Relaxed structures from a DFT study of the etch step (*O)2Si(OH)2 + H2O(g) → (*O)Si(OH)3 + *OH (H2O breaking the Si-O back bond; once the site has reacted with 1 H2O) on α-quartz SiO2(10-10) with 7.6 vicinal silanols per nm²

They can include metastable forms, forms that only their symmetry keeps from distorting, and reference structures, such as a clean host or a free molecule. Many lattices were held, and may come from another functional. Learned potentials proposed many of the starting structures, and made any amorphous part.

A slab (24 H, 72 O and 30 Si atoms), relaxed in r2SCAN+rVV10 with the first 50 atoms held:
126
Lattice="11.1211 0 0 0.9374 11.7659 0 0 0 25" pbc="T T F"
O 2.27 1.44 6
O 9.13 3.794 6
O 4.869 6.147 6
O 11.729 8.5 6
O 7.468 10.853 6
H 9.507 0.821 6.15
H 1.326 1.627 6.058
H 5.245 3.174 6.15
H 8.186 3.98 6.058
H 0.985 5.527 6.15
H 3.925 6.333 6.058
H 7.845 7.88 6.15
H 10.785 8.686 6.058
H 3.584 10.234 6.15
H 6.524 11.04 6.058
O 10.154 1.363 6.607
O 5.893 3.716 6.607
O 1.633 6.069 6.607
O 8.493 8.422 6.607
O 4.232 10.776 6.607
Si 2.844 0.477 7.166
Si 9.704 2.83 7.166
Si 5.443 5.183 7.166
Si 1.182 7.536 7.166
Si 8.042 9.889 7.166
O 4.239 1.069 7.729
O 11.099 3.422 7.729
O 6.838 5.776 7.729
O 2.577 8.129 7.729
O 9.437 10.482 7.729
O 1.736 0.404 8.335
O 8.596 2.757 8.335
O 4.335 5.111 8.335
O 11.195 7.464 8.335
O 6.935 9.817 8.335
O 6.589 1.14 8.897
O 2.328 3.493 8.897
O 9.188 5.846 8.897
O 4.928 8.199 8.897
O 11.788 10.553 8.897
Si 5.005 1.33 9.123
Si 0.744 3.684 9.123
Si 7.604 6.037 9.123
Si 3.343 8.39 9.123
Si 10.203 10.743 9.123
Si 8.002 1.723 9.425
Si 3.741 4.076 9.425
Si 10.601 6.429 9.425
Si 6.34 8.782 9.425
Si 2.079 11.135 9.425
O 9.008 0.483 9.652
O 4.741 2.832 9.657
O 0.485 5.19 9.651
O 7.348 7.545 9.652
O 3.081 9.894 9.666
O 4.449 0.259 10.186
O 0.214 2.632 10.222
O 7.019 4.981 10.194
O 2.795 7.342 10.232
O 9.662 9.694 10.229
O 0.983 0.164 10.827
O 7.795 2.507 10.815
O 3.549 4.859 10.818
O 10.379 7.199 10.82
O 6.107 9.559 10.822
Si 0.662 1.645 11.413
Si 7.448 3.982 11.382
Si 3.237 6.329 11.412
Si 10.125 8.685 11.401
Si 5.87 11.058 11.383
O 11.532 9.202 12.021
O 7.262 11.615 11.988
O 8.773 4.572 12.087
O 4.573 6.905 12.116
O 1.986 2.218 12.153
O 10.521 1.552 12.42
O 6.212 3.863 12.41
H 3.911 10.656 12.366
O 2.02 6.181 12.464
O 8.985 8.632 12.532
O 4.752 11.093 12.559
O 6.985 7.053 13.108
O 11.13 4.601 13.226
O 9.565 11.678 13.338
Si 7.035 0.151 13.407
O 2.639 9.226 13.419
Si 1.049 9.568 13.449
O 4.316 2.367 13.452
Si 9.556 4.852 13.467
Si 5.427 7.194 13.454
Si 10.073 0.579 13.63
Si 2.72 2.527 13.57
Si 5.811 2.94 13.684
Si 1.42 5.271 13.663
Si 8.391 7.653 13.684
O 0.965 11.151 13.747
O 6.827 1.695 13.803
O 9.371 6.388 13.921
O 2.415 4.054 14.025
O 5.106 8.678 14.046
H 6.406 10.769 14.533
O 9.054 3.831 14.643
O 4.994 6.132 14.631
O 11.415 8.74 14.631
O 7.36 10.927 14.553
O 2.215 1.46 14.701
Si 3.68 9.14 14.682
H 8.126 3.887 14.94
H 0.651 6.984 14.879
O 10.2 1.373 15.043
H 1.293 1.535 14.994
O 6.082 3.775 15.042
H 5.687 4.677 15.044
O 1.255 6.215 14.979
H 7.968 9.345 15.049
H 9.783 2.263 15.061
O 8.215 8.402 15.089
H 3.681 11.398 15.052
H 4.461 6.559 15.327
H 2.491 7.389 15.542
H 11.47 9.223 15.497
O 3.786 10.534 15.492
O 3.234 7.994 15.75
H 11.663 11.239 16.535
O 0.872 10.348 16.711
H 1.837 10.431 16.686

A slab (24 H, 72 O and 30 Si atoms), relaxed in r2SCAN+rVV10 with the first 50 atoms held:
126
Lattice="11.1211 0 0 0.9374 11.7659 0 0 0 25" pbc="T T F"
O 2.27 1.44 6
O 9.13 3.794 6
O 4.869 6.147 6
O 11.729 8.5 6
O 7.468 10.853 6
H 9.507 0.821 6.15
H 1.326 1.627 6.058
H 5.245 3.174 6.15
H 8.186 3.98 6.058
H 0.985 5.527 6.15
H 3.925 6.333 6.058
H 7.845 7.88 6.15
H 10.785 8.686 6.058
H 3.584 10.234 6.15
H 6.524 11.04 6.058
O 10.154 1.363 6.607
O 5.893 3.716 6.607
O 1.633 6.069 6.607
O 8.493 8.422 6.607
O 4.232 10.776 6.607
Si 2.844 0.477 7.166
Si 9.704 2.83 7.166
Si 5.443 5.183 7.166
Si 1.182 7.536 7.166
Si 8.042 9.889 7.166
O 4.239 1.069 7.729
O 11.099 3.422 7.729
O 6.838 5.776 7.729
O 2.577 8.129 7.729
O 9.437 10.482 7.729
O 1.736 0.404 8.335
O 8.596 2.757 8.335
O 4.335 5.111 8.335
O 11.195 7.464 8.335
O 6.935 9.817 8.335
O 6.589 1.14 8.897
O 2.328 3.493 8.897
O 9.188 5.846 8.897
O 4.928 8.199 8.897
O 11.788 10.553 8.897
Si 5.005 1.33 9.123
Si 0.744 3.684 9.123
Si 7.604 6.037 9.123
Si 3.343 8.39 9.123
Si 10.203 10.743 9.123
Si 8.002 1.723 9.425
Si 3.741 4.076 9.425
Si 10.601 6.429 9.425
Si 6.34 8.782 9.425
Si 2.079 11.135 9.425
O 9.005 0.481 9.652
O 4.746 2.837 9.654
O 0.481 5.188 9.651
O 7.349 7.545 9.655
O 3.081 9.893 9.669
O 4.456 0.27 10.198
O 11.329 2.635 10.229
O 7.02 4.983 10.201
O 2.781 7.341 10.214
O 9.69 9.696 10.237
O 0.983 0.162 10.824
O 7.798 2.505 10.817
O 3.488 4.841 10.817
O 10.414 7.207 10.823
O 6.098 9.565 10.821
Si 0.632 1.631 11.417
Si 7.42 3.969 11.388
Si 3.184 6.318 11.397
Si 10.13 8.684 11.41
Si 5.798 11.046 11.41
O 8.729 4.565 12.126
O 4.549 6.822 12.091
O 11.483 9.214 12.142
O 7.142 11.61 12.111
O 1.923 2.216 12.201
O 10.473 1.476 12.392
O 6.161 3.815 12.385
O 1.93 6.249 12.413
O 8.901 8.605 12.443
H 3.878 10.426 12.355
O 4.592 11.063 12.493
O 6.88 7.108 13.219
O 11.094 4.644 13.293
O 9.477 11.692 13.377
Si 6.942 0.162 13.509
O 4.243 2.361 13.508
Si 9.513 4.885 13.494
Si 5.288 7.239 13.46
Si 2.655 2.617 13.592
Si 8.327 7.681 13.642
Si 0.959 9.52 13.614
Si 9.983 0.601 13.658
Si 5.739 2.958 13.7
Si 1.392 5.361 13.657
O 2.521 9.194 13.776
O 6.744 1.712 13.897
O 2.45 4.181 13.935
O 9.31 6.43 13.909
O 4.919 8.725 13.904
O 11.963 11.135 13.89
O 8.985 3.909 14.697
O 4.858 6.215 14.673
O 7.356 10.947 14.696
O 2.045 1.725 14.819
O 11.266 8.701 14.77
H 2.206 11.25 14.824
H 10.311 8.819 14.946
O 10.117 1.488 15.003
H 9.672 2.367 14.998
O 5.997 3.867 15.013
H 8.046 3.965 14.956
H 5.563 4.754 15.007
O 1.287 6.273 14.992
H 0.686 7.048 14.956
O 8.4 8.55 15.009
Si 3.789 9.347 14.963
H 8.021 9.464 14.953
H 6.409 10.838 14.958
H 1.118 1.894 15.057
H 4.348 6.666 15.374
O 2.938 10.911 15.4
H 3.482 11.66 15.691
H 2.558 7.651 15.798
O 5.02 10.134 15.884
O 3.352 8.16 16.027
H 5.598 9.498 16.317

A slab (24 H, 72 O and 30 Si atoms), relaxed in r2SCAN+rVV10 with the first 50 atoms held:
126
Lattice="11.1211 0 0 0.9374 11.7659 0 0 0 25" pbc="T T F"
O 2.27 1.44 6
O 9.13 3.794 6
O 4.869 6.147 6
O 11.729 8.5 6
O 7.468 10.853 6
H 9.507 0.821 6.15
H 1.326 1.627 6.058
H 5.245 3.174 6.15
H 8.186 3.98 6.058
H 0.985 5.527 6.15
H 3.925 6.333 6.058
H 7.845 7.88 6.15
H 10.785 8.686 6.058
H 3.584 10.234 6.15
H 6.524 11.04 6.058
O 10.154 1.363 6.607
O 5.893 3.716 6.607
O 1.633 6.069 6.607
O 8.493 8.422 6.607
O 4.232 10.776 6.607
Si 2.844 0.477 7.166
Si 9.704 2.83 7.166
Si 5.443 5.183 7.166
Si 1.182 7.536 7.166
Si 8.042 9.889 7.166
O 4.239 1.069 7.729
O 11.099 3.422 7.729
O 6.838 5.776 7.729
O 2.577 8.129 7.729
O 9.437 10.482 7.729
O 1.736 0.404 8.335
O 8.596 2.757 8.335
O 4.335 5.111 8.335
O 11.195 7.464 8.335
O 6.935 9.817 8.335
O 6.589 1.14 8.897
O 2.328 3.493 8.897
O 9.188 5.846 8.897
O 4.928 8.199 8.897
O 11.788 10.553 8.897
Si 5.005 1.33 9.123
Si 0.744 3.684 9.123
Si 7.604 6.037 9.123
Si 3.343 8.39 9.123
Si 10.203 10.743 9.123
Si 8.002 1.723 9.425
Si 3.741 4.076 9.425
Si 10.601 6.429 9.425
Si 6.34 8.782 9.425
Si 2.079 11.135 9.425
O 9.01 0.483 9.654
O 4.742 2.834 9.655
O 0.482 5.188 9.654
O 7.344 7.542 9.657
O 3.084 9.896 9.658
O 4.452 0.266 10.198
O 0.225 2.627 10.228
O 7.042 4.982 10.205
O 2.794 7.351 10.24
O 9.596 9.683 10.181
O 0.971 0.147 10.827
O 7.8 2.502 10.82
O 3.594 4.888 10.815
O 10.377 7.208 10.815
O 6.118 9.562 10.82
Si 0.729 1.642 11.402
Si 7.493 3.986 11.385
Si 3.233 6.345 11.428
Si 10.002 8.678 11.369
Si 5.816 11.043 11.403
O 2.11 2.197 12.041
O 8.845 4.553 12.065
O 11.308 9.28 12.091
O 7.164 11.621 12.08
O 4.533 6.983 12.173
H 3.88 10.441 12.339
O 6.276 3.899 12.438
O 8.761 8.545 12.394
O 10.7 1.576 12.523
O 2.011 6.136 12.458
O 4.649 11.004 12.52
O 9.607 11.762 13.042
O 2.509 9.197 13.25
O 11.166 4.592 13.312
O 6.883 6.923 13.335
Si 7.112 0.21 13.37
O 4.393 2.313 13.377
Si 2.797 2.47 13.483
Si 9.592 4.86 13.464
Si 0.946 9.542 13.481
Si 10.061 0.591 13.635
Si 5.303 7.164 13.575
Si 8.324 7.602 13.637
Si 5.845 2.95 13.678
Si 1.492 5.229 13.7
O 6.888 1.732 13.832
O 9.385 6.413 13.858
O 11.955 11.091 13.921
O 2.471 3.972 13.973
H 3.019 9.651 13.951
O 5.159 8.634 14.248
O 2.306 1.374 14.6
O 7.731 10.985 14.627
O 9.013 3.905 14.658
O 4.738 6.071 14.657
O 11.489 8.582 14.678
H 8.189 9.456 14.84
H 8.082 3.991 14.93
O 9.955 1.382 15.035
H 1.421 1.479 14.976
H 9.598 2.294 14.997
H 1.074 6.99 14.992
O 8.395 8.497 14.993
H 10.563 8.655 14.959
O 6.012 3.781 15.056
H 5.535 4.642 15.069
O 1.479 6.102 15.055
H 3.752 11.397 15.07
H 6.957 11.066 15.205
H 4.095 6.411 15.301
O 3.619 10.487 15.4
Si 4.701 9.316 15.643
O 5.99 9.944 16.424
O 3.96 8.119 16.468
H 6.733 9.339 16.555
H 3.283 8.347 17.109

A slab (24 H, 72 O and 30 Si atoms), relaxed in r2SCAN+rVV10 with the first 50 atoms held:
126
Lattice="11.1211 0 0 0.9374 11.7659 0 0 0 25" pbc="T T F"
O 2.27 1.44 6
O 9.13 3.794 6
O 4.869 6.147 6
O 11.729 8.5 6
O 7.468 10.853 6
H 9.507 0.821 6.15
H 1.326 1.627 6.058
H 5.245 3.174 6.15
H 8.186 3.98 6.058
H 0.985 5.527 6.15
H 3.925 6.333 6.058
H 7.845 7.88 6.15
H 10.785 8.686 6.058
H 3.584 10.234 6.15
H 6.524 11.04 6.058
O 10.154 1.363 6.607
O 5.893 3.716 6.607
O 1.633 6.069 6.607
O 8.493 8.422 6.607
O 4.232 10.776 6.607
Si 2.844 0.477 7.166
Si 9.704 2.83 7.166
Si 5.443 5.183 7.166
Si 1.182 7.536 7.166
Si 8.042 9.889 7.166
O 4.239 1.069 7.729
O 11.099 3.422 7.729
O 6.838 5.776 7.729
O 2.577 8.129 7.729
O 9.437 10.482 7.729
O 1.736 0.404 8.335
O 8.596 2.757 8.335
O 4.335 5.111 8.335
O 11.195 7.464 8.335
O 6.935 9.817 8.335
O 6.589 1.14 8.897
O 2.328 3.493 8.897
O 9.188 5.846 8.897
O 4.928 8.199 8.897
O 11.788 10.553 8.897
Si 5.005 1.33 9.123
Si 0.744 3.684 9.123
Si 7.604 6.037 9.123
Si 3.343 8.39 9.123
Si 10.203 10.743 9.123
Si 8.002 1.723 9.425
Si 3.741 4.076 9.425
Si 10.601 6.429 9.425
Si 6.34 8.782 9.425
Si 2.079 11.135 9.425
O 9.011 0.484 9.653
O 4.743 2.834 9.655
O 0.48 5.186 9.656
O 7.348 7.544 9.653
O 3.08 9.895 9.661
O 4.468 0.268 10.204
O 0.212 2.617 10.211
O 7.012 4.981 10.193
O 2.789 7.347 10.233
O 9.648 9.687 10.204
O 1.026 0.157 10.839
O 7.79 2.505 10.816
O 3.54 4.861 10.816
O 10.4 7.209 10.819
O 6.098 9.558 10.819
Si 0.667 1.643 11.409
Si 7.431 3.976 11.381
Si 3.207 6.325 11.417
Si 10.072 8.684 11.389
Si 5.784 11.032 11.419
H 3.661 11.085 12.015
O 1.989 2.236 12.134
O 8.749 4.581 12.089
O 4.534 6.889 12.148
O 11.399 9.249 12.122
O 7.119 11.535 12.168
O 10.549 1.516 12.422
O 6.194 3.848 12.409
O 1.972 6.168 12.445
O 8.836 8.593 12.412
O 4.526 11.042 12.445
O 9.523 11.724 13.222
O 11.091 4.618 13.263
O 6.885 7.078 13.271
Si 7.004 0.15 13.502
O 4.277 2.371 13.471
Si 9.517 4.887 13.47
Si 5.306 7.213 13.525
Si 10.012 0.598 13.644
Si 2.682 2.55 13.569
Si 8.334 7.68 13.65
O 2.411 9.09 13.642
Si 0.866 9.545 13.596
Si 5.772 2.948 13.693
Si 1.388 5.295 13.678
O 6.776 1.705 13.867
O 9.338 6.437 13.88
O 11.966 11.131 13.89
O 2.382 4.071 14.03
O 4.97 8.696 14.077
O 2.144 1.487 14.691
O 8.975 3.918 14.668
O 4.843 6.149 14.687
O 11.221 8.689 14.753
Si 3.577 9.163 14.772
O 7.515 10.983 14.752
H 8.043 3.98 14.947
H 0.647 7.005 14.921
H 3.464 11.423 14.939
O 10.067 1.462 15.006
H 1.235 1.59 15.015
H 9.653 2.351 14.987
O 5.999 3.812 15.044
H 5.564 4.699 15.046
O 1.249 6.232 14.995
O 8.426 8.551 15.007
H 10.274 8.81 14.977
H 8.022 9.461 14.99
H 4.334 6.594 15.394
O 3.702 10.626 15.451
H 6.901 11.367 15.454
H 2.468 7.526 15.841
O 3.278 8.055 15.941
H 5.051 11.443 16.315
O 4.96 0.111 16.546
H 4.781 1.057 16.565

A slab (24 H, 72 O and 30 Si atoms), relaxed in r2SCAN+rVV10 with the first 50 atoms held:
126
Lattice="11.1211 0 0 0.9374 11.7659 0 0 0 25" pbc="T T F"
O 2.27 1.44 6
O 9.13 3.794 6
O 4.869 6.147 6
O 11.729 8.5 6
O 7.468 10.853 6
H 9.507 0.821 6.15
H 1.326 1.627 6.058
H 5.245 3.174 6.15
H 8.186 3.98 6.058
H 0.985 5.527 6.15
H 3.925 6.333 6.058
H 7.845 7.88 6.15
H 10.785 8.686 6.058
H 3.584 10.234 6.15
H 6.524 11.04 6.058
O 10.154 1.363 6.607
O 5.893 3.716 6.607
O 1.633 6.069 6.607
O 8.493 8.422 6.607
O 4.232 10.776 6.607
Si 2.844 0.477 7.166
Si 9.704 2.83 7.166
Si 5.443 5.183 7.166
Si 1.182 7.536 7.166
Si 8.042 9.889 7.166
O 4.239 1.069 7.729
O 11.099 3.422 7.729
O 6.838 5.776 7.729
O 2.577 8.129 7.729
O 9.437 10.482 7.729
O 1.736 0.404 8.335
O 8.596 2.757 8.335
O 4.335 5.111 8.335
O 11.195 7.464 8.335
O 6.935 9.817 8.335
O 6.589 1.14 8.897
O 2.328 3.493 8.897
O 9.188 5.846 8.897
O 4.928 8.199 8.897
O 11.788 10.553 8.897
Si 5.005 1.33 9.123
Si 0.744 3.684 9.123
Si 7.604 6.037 9.123
Si 3.343 8.39 9.123
Si 10.203 10.743 9.123
Si 8.002 1.723 9.425
Si 3.741 4.076 9.425
Si 10.601 6.429 9.425
Si 6.34 8.782 9.425
Si 2.079 11.135 9.425
O 9.011 0.483 9.653
O 4.743 2.834 9.654
O 0.48 5.186 9.657
O 7.349 7.544 9.654
O 3.08 9.895 9.661
O 4.466 0.268 10.202
O 0.213 2.616 10.211
O 7.012 4.981 10.192
O 2.787 7.347 10.234
O 9.646 9.687 10.203
O 1.03 0.157 10.839
O 7.792 2.504 10.816
O 3.543 4.863 10.816
O 10.4 7.209 10.819
O 6.097 9.558 10.819
Si 0.681 1.648 11.409
Si 7.423 3.974 11.382
Si 3.204 6.325 11.417
Si 10.069 8.684 11.388
Si 5.779 11.031 11.418
H 3.654 11.093 12.009
O 2.009 2.245 12.12
O 8.738 4.579 12.097
O 11.395 9.251 12.122
O 4.528 6.896 12.15
O 7.11 11.533 12.173
O 10.572 1.524 12.434
O 6.179 3.84 12.397
O 1.972 6.16 12.447
O 8.833 8.591 12.411
O 4.518 11.037 12.44
O 9.528 11.731 13.188
O 11.084 4.619 13.268
O 6.878 7.082 13.275
Si 7.013 0.16 13.49
O 4.279 2.376 13.487
Si 9.51 4.884 13.476
Si 5.299 7.219 13.527
Si 10.01 0.602 13.639
Si 2.684 2.544 13.57
Si 8.331 7.679 13.649
O 2.407 9.098 13.64
Si 0.86 9.547 13.597
Si 5.775 2.95 13.697
Si 1.386 5.288 13.681
O 6.789 1.712 13.854
O 9.332 6.436 13.882
O 11.954 11.13 13.901
O 2.371 4.06 14.04
O 4.965 8.703 14.083
O 2.117 1.463 14.661
O 8.967 3.921 14.677
O 4.836 6.154 14.688
O 11.218 8.685 14.752
Si 3.571 9.174 14.77
O 7.552 10.989 14.75
H 8.026 3.973 14.935
H 0.648 7.003 14.917
O 10.037 1.458 15.006
H 1.217 1.591 14.998
H 9.629 2.352 14.981
O 6.042 3.836 15.027
H 5.592 4.713 15.038
O 1.252 6.233 14.995
O 8.426 8.553 15.005
H 10.268 8.8 14.969
H 8.038 9.471 14.973
H 3.456 11.445 14.957
H 4.329 6.594 15.398
H 6.921 11.351 15.445
O 3.702 10.636 15.453
H 2.466 7.526 15.823
O 3.262 8.073 15.944
H 5.042 11.411 16.293
O 4.926 0.156 16.455
H 5.102 0.122 17.4

A slab (24 H, 72 O and 30 Si atoms), relaxed in r2SCAN+rVV10 with the first 50 atoms held:
126
Lattice="11.1211 0 0 0.9374 11.7659 0 0 0 25" pbc="T T F"
O 2.27 1.44 6
O 9.13 3.794 6
O 4.869 6.147 6
O 11.729 8.5 6
O 7.468 10.853 6
H 9.507 0.821 6.15
H 1.326 1.627 6.058
H 5.245 3.174 6.15
H 8.186 3.98 6.058
H 0.985 5.527 6.15
H 3.925 6.333 6.058
H 7.845 7.88 6.15
H 10.785 8.686 6.058
H 3.584 10.234 6.15
H 6.524 11.04 6.058
O 10.154 1.363 6.607
O 5.893 3.716 6.607
O 1.633 6.069 6.607
O 8.493 8.422 6.607
O 4.232 10.776 6.607
Si 2.844 0.477 7.166
Si 9.704 2.83 7.166
Si 5.443 5.183 7.166
Si 1.182 7.536 7.166
Si 8.042 9.889 7.166
O 4.239 1.069 7.729
O 11.099 3.422 7.729
O 6.838 5.776 7.729
O 2.577 8.129 7.729
O 9.437 10.482 7.729
O 1.736 0.404 8.335
O 8.596 2.757 8.335
O 4.335 5.111 8.335
O 11.195 7.464 8.335
O 6.935 9.817 8.335
O 6.589 1.14 8.897
O 2.328 3.493 8.897
O 9.188 5.846 8.897
O 4.928 8.199 8.897
O 11.788 10.553 8.897
Si 5.005 1.33 9.123
Si 0.744 3.684 9.123
Si 7.604 6.037 9.123
Si 3.343 8.39 9.123
Si 10.203 10.743 9.123
Si 8.002 1.723 9.425
Si 3.741 4.076 9.425
Si 10.601 6.429 9.425
Si 6.34 8.782 9.425
Si 2.079 11.135 9.425
O 9.008 0.483 9.649
O 7.35 7.546 9.649
O 4.742 2.833 9.659
O 0.48 5.186 9.655
O 3.082 9.896 9.66
O 4.449 0.254 10.172
O 11.315 2.621 10.212
O 7.032 4.984 10.203
O 2.783 7.346 10.23
O 9.687 9.699 10.238
O 1.008 0.155 10.838
O 7.803 2.51 10.816
O 3.511 4.851 10.815
O 10.413 7.217 10.822
O 6.105 9.552 10.821
Si 0.587 1.625 11.415
Si 7.437 3.977 11.394
Si 3.158 6.31 11.416
Si 10.158 8.7 11.413
Si 5.782 11.034 11.387
H 3.664 11.163 11.995
O 8.741 4.57 12.145
O 11.521 9.246 12.108
O 7.127 11.562 12.11
O 1.874 2.206 12.202
O 4.475 6.837 12.18
O 10.41 1.448 12.358
O 6.168 3.841 12.379
O 1.9 6.162 12.416
O 4.53 11.055 12.411
O 8.971 8.647 12.499
O 6.915 7.11 13.066
O 4.241 2.342 13.401
O 11.069 4.642 13.377
O 9.447 11.658 13.418
Si 6.918 0.152 13.502
Si 9.488 4.895 13.539
Si 5.353 7.21 13.467
Si 2.654 2.546 13.583
Si 8.316 7.69 13.622
Si 0.974 9.595 13.586
Si 9.954 0.6 13.666
Si 5.723 2.945 13.659
Si 1.397 5.313 13.708
O 2.548 9.277 13.664
O 6.745 1.713 13.836
O 9.287 6.446 13.945
O 11.945 11.167 13.898
O 2.404 4.085 13.998
O 5.086 8.721 13.974
O 8.925 3.929 14.729
O 4.986 6.215 14.707
O 11.342 8.694 14.726
Si 3.794 9.375 14.714
O 7.236 10.983 14.694
O 2.163 1.515 14.752
H 6.268 11.001 14.839
H 7.834 9.442 14.937
O 10.086 1.516 14.985
H 9.643 2.393 14.992
O 5.929 3.811 15.003
H 7.98 3.963 14.969
H 5.518 4.713 14.961
O 1.387 6.258 15.017
H 0.834 7.065 14.985
O 8.202 8.525 15.014
H 10.429 8.875 14.991
H 3.821 11.654 15.045
H 1.241 1.571 15.05
O 4.293 10.819 15.238
H 5.328 6.605 15.573
H 2.939 7.679 15.898
O 3.412 8.511 16.048
H 6.779 7.864 16.48
O 6.008 7.379 16.814
H 5.313 8.036 16.972

A slab (24 H, 72 O and 30 Si atoms), relaxed in r2SCAN+rVV10 with the first 50 atoms held:
126
Lattice="11.1211 0 0 0.9374 11.7659 0 0 0 25" pbc="T T F"
O 2.27 1.44 6
O 9.13 3.794 6
O 4.869 6.147 6
O 11.729 8.5 6
O 7.468 10.853 6
H 9.507 0.821 6.15
H 1.326 1.627 6.058
H 5.245 3.174 6.15
H 8.186 3.98 6.058
H 0.985 5.527 6.15
H 3.925 6.333 6.058
H 7.845 7.88 6.15
H 10.785 8.686 6.058
H 3.584 10.234 6.15
H 6.524 11.04 6.058
O 10.154 1.363 6.607
O 5.893 3.716 6.607
O 1.633 6.069 6.607
O 8.493 8.422 6.607
O 4.232 10.776 6.607
Si 2.844 0.477 7.166
Si 9.704 2.83 7.166
Si 5.443 5.183 7.166
Si 1.182 7.536 7.166
Si 8.042 9.889 7.166
O 4.239 1.069 7.729
O 11.099 3.422 7.729
O 6.838 5.776 7.729
O 2.577 8.129 7.729
O 9.437 10.482 7.729
O 1.736 0.404 8.335
O 8.596 2.757 8.335
O 4.335 5.111 8.335
O 11.195 7.464 8.335
O 6.935 9.817 8.335
O 6.589 1.14 8.897
O 2.328 3.493 8.897
O 9.188 5.846 8.897
O 4.928 8.199 8.897
O 11.788 10.553 8.897
Si 5.005 1.33 9.123
Si 0.744 3.684 9.123
Si 7.604 6.037 9.123
Si 3.343 8.39 9.123
Si 10.203 10.743 9.123
Si 8.002 1.723 9.425
Si 3.741 4.076 9.425
Si 10.601 6.429 9.425
Si 6.34 8.782 9.425
Si 2.079 11.135 9.425
O 9.008 0.483 9.651
O 4.744 2.835 9.659
O 0.479 5.186 9.654
O 7.35 7.545 9.651
O 3.08 9.894 9.666
O 4.452 0.259 10.186
O 0.214 2.63 10.231
O 7.012 4.986 10.201
O 2.784 7.341 10.214
O 9.686 9.696 10.232
O 1.006 0.16 10.833
O 7.789 2.508 10.814
O 3.494 4.845 10.817
O 10.42 7.212 10.822
O 6.102 9.554 10.82
Si 0.625 1.628 11.427
Si 7.403 3.969 11.39
Si 3.182 6.321 11.399
Si 10.129 8.69 11.409
Si 5.836 11.046 11.392
O 7.221 11.578 12.037
O 8.71 4.567 12.131
O 4.537 6.836 12.111
O 1.915 2.203 12.221
O 11.465 9.237 12.153
H 3.783 10.947 12.276
O 10.451 1.457 12.381
O 6.14 3.816 12.387
O 1.92 6.256 12.405
O 8.896 8.606 12.439
O 4.7 11.086 12.538
O 6.928 7.03 13.172
O 11.091 4.616 13.265
O 9.478 11.666 13.441
Si 6.943 0.137 13.473
Si 9.514 4.879 13.488
Si 5.351 7.149 13.462
O 4.229 2.375 13.561
Si 2.636 2.619 13.619
Si 1.375 5.354 13.636
Si 8.345 7.662 13.629
Si 0.929 9.571 13.628
Si 9.99 0.594 13.674
Si 5.74 2.94 13.701
O 2.489 9.189 13.728
O 6.74 1.687 13.836
O 2.453 4.198 13.919
O 9.359 6.434 13.895
O 11.968 11.154 13.917
O 5.026 8.626 14.009
O 4.923 6.1 14.649
O 7.247 10.93 14.623
O 8.985 3.918 14.699
O 1.968 1.766 14.835
O 11.26 8.717 14.778
Si 3.705 9.112 14.824
H 6.283 10.917 14.76
H 0.993 1.788 14.886
H 8.035 3.941 14.938
H 0.634 7.044 14.924
O 10.14 1.521 14.994
H 9.69 2.399 14.983
O 6.078 3.808 15.027
H 5.651 4.699 15.04
O 1.238 6.269 14.969
O 8.359 8.52 15.001
H 10.313 8.852 14.971
H 7.909 9.396 14.972
H 4.402 6.542 15.351
O 4.171 10.473 15.516
H 2.52 7.396 15.7
O 3.306 7.941 15.902
H 3.627 10.951 16.196
H 2.017 0.978 16.52
H 0.955 0.137 17.242
O 1.908 0.258 17.167
